DFT results

Fr2AsOF5 (I4mm), at 3 GPa by hybrid DFT (HSE06) → calculated direct band gap 5.377 eV, harmonic average of the effective mass of holes over crystal directions 1.915 m_e
2H-Si, +1.5% shear strain between [11-20] and [0001] by hybrid DFT (HSE06) → calculated direct band gap 1.672 eV, harmonic average of the effective mass of holes over crystal directions 0.259 m_e, strain energy 0.763 meV/atom, shear stress τ 0.810 GPa; vs measured: unstrained Si (phase not stated): smallest direct gap = 3.4 eV (4.2 K, at the Γ point), hole mass = 0.16 m_e (smallest effective mass)